Calculated properties

When the gas-phase reaction As(iPr)3 → AsH(iPr)2 + propene is calculated with r2SCAN-D4//PBE0-D3(BJ) (remark: not checked against measurements), the ΔH(298 K) of reaction is 87.7 kJ/mol.
We ran ωB97M(2)//PBE0-D3(BJ) on the gas-phase reaction Al(C2H5)2(MeCp) → Al(C2H5)(MeCp) + C2H5 (remark: not checked against measurements) and found that its enthalpy change for the reaction at 298 K is 304.2 kJ/mol.
When the gas-phase reaction ZnHCl → Zn + HCl is calculated with ωB97M(2)//PBE0-D3(BJ) (remark: not checked against measurements), the ΔH(298 K) of reaction is 117.0 kJ/mol.
When the gas-phase abstraction Ti(CH3)Cl3 + H → Ti(CH3)Cl2 + HCl is calculated with PBE0-D3(BJ)//ωB97X-D3(BJ) (remark: the same calculation in ωB97M-V missed its lab check on transition metals' reaction enthalpies), the molar reaction enthalpy Δ_rH at T = 298 K is -20.5 kJ/mol.
We ran r2SCAN-D4//PBE0-D3(BJ) on the gas-phase reaction Si(NEtMe)(OMe)3 → Si(NHMe)(OMe)3 + C2H4 (remark: not checked against measurements) and found that its ΔH(298 K) of reaction is 82.5 kJ/mol.
When the formation of AlF₂ and CH₃F from AlF₃ and CH₃ via gas-phase abstraction is calculated with PBE0-D3(BJ)//ωB97X-D3(BJ), the molar reaction enthalpy Δ_rH at T = 298 K is 166.2 kJ/mol.
When the gas-phase reaction Si(NMe2)(OMe)3 → SiH(OMe)3 + MeN=CH2 is calculated with r2SCAN-D4//PBE0-D3(BJ) (remark: not checked against measurements), the ΔH(298 K) of reaction is 170.2 kJ/mol.
We ran rev-vdW-DF2//PBE0-D3(BJ) on the gas-phase reaction Ru(CH2CHCHCH2)(CO)3 → Ru(CO)3 + CH2CHCHCH2 (remark: not checked against measurements) and found that its enthalpy change for the reaction at 298 K is 257.3 kJ/mol.
We ran PW6B95-D3(BJ)//ωB97X-D3(BJ) on the gas-phase reaction Ru(C2H5)Cp(CO)2 + SiH(NH2)3 → RuHCp(CO)2 + Si(NH2)3(CH2CH3) (second reactant: a molecular model of a hydride on nitride; surface modeled: silicon nitride) (remark: not checked against measurements) and found that its molar reaction enthalpy Δ_rH at T = 298 K is -65.4 kJ/mol.
We ran PBE0-D3(BJ) on the gas-phase reaction CF2CCHCCF → CFCCHCCF + F (remark: not checked against measurements) and found that its enthalpy change for the reaction at 298 K is 449.4 kJ/mol and its reaction entropy at 298 K and 1 bar is 147 J/(mol K).
When the gas-phase reaction Mo(NEt2)4 → Mo(NHEt)(NEt2)3 + C2H4 is calculated with r2SCAN-D4//PBE0-D3(BJ) (remark: not checked against measurements), the ΔH(298 K) of reaction is 84.1 kJ/mol.
We ran ωB97M(2)//PBE0-D3(BJ) on the gas-phase reaction Si(NMe2)4 + H2S → Si(NMe2)3(SH) + HNMe2 (remark: not checked against measurements) and found that its ΔH(298 K) of reaction is 4.8 kJ/mol.